rutile TiO2, Tc substitutional on Ti (Tc_Ti), charge +2, spin 1/2, about C2 symmetry, nucleus: Ti with 6 O at 1.87 to 2.04 Å, 3.04 Å from the atom with the most spin, mean of 2 alike / DD-PBE0 on HSE06 geometries (remark: not checked against measurements) / nuclear quadrupole coupling constant CQ of ⁴⁷Ti -16.1 MHz
wurtzite AlN in P63mc, S on N's site next to Ti on Al's site, charge +1, spin 1/2, about Cs symmetry, nucleus: Ti with 4 N at 1.91 to 2.38 Å and 1 S at 2.36 Å, part of the defect and with the most spin / PBEsol on HSE06 geometries (remark: not checked against measurements) / nuclear quadrupole coupling constant CQ of ⁴⁷Ti -27.4 MHz
HfZrO4 in Pc, Al on Hf's site next to Ti on Hf's site, polar orthorhombic phase, Hf and Zr in alternate (001) planes, charge 0, spin 1/2, about C1 symmetry, nucleus: Ti with 7 O at 1.84 to 2.71 Å, part of the defect, 2.71 Å from the atom with the most spin / HSE06 (remark: not checked against measurements; a lower, rearranged state exists) / nuclear quadrupole coupling constant CQ of ⁴⁷Ti 47.1 MHz / EFG asymmetry (Vxx − Vyy)/Vzz 0.33